crystal  system  theory  remark  (0/-1) charge transition level above the a-Si3N4 VBM [eV]
an N dangling bond (backed by two Si) near the interface of SiO2 on Si3N4  6.0 Å into the amorphous Si3N4 from interface 2  HISS  one site in one model; the same calculation in HSE06 missed its lab check  1.91